First-principles data

formula & case & theory & remark & log10 uptake-rate ratio, W(110) over SiO2, at 150 °C (lower bound) & log10 uptake-rate ratio, W(110) over SiO2, at 250 °C (lower bound) & log10 uptake-rate ratio, W(110) over SiO2, at 350 °C (lower bound) & upper bound for the uptake rate on W(110) relative to that on SiO2, as log10, at 150 °C & upper bound for the uptake rate on W(110) relative to that on SiO2, as log10, at 250 °C & upper bound for the uptake rate on W(110) relative to that on SiO2, as log10, at 350 °C \\
\hline
bare W(110) surface relative to amorphous SiO2 with 4.1 OH nm⁻² & initial uptake of tetraisopropoxohafnium after the inhibitor acetylacetone (enol) (100 Pa; a layer with a one-molecule gap in each cell wherever it stays), at 10 Pa precursor & transition-state theory on optB88-vdW//r²SCAN+rVV10 (no better than guessing on published processes) & r2SCAN+rVV10 missed its lab check on sticking probabilities; first steps on ideal surfaces, not a film's selectivity; one patch of a glass that a learned potential made; the limits are for a further step that takes 1 s or no time; the slab has a lower form; this approach missed its lab check on selectivity; uptake on W(110) is rough & -5.0 & -8.4 & -10.7 & 0.0 & 0.0 & -0.1 \\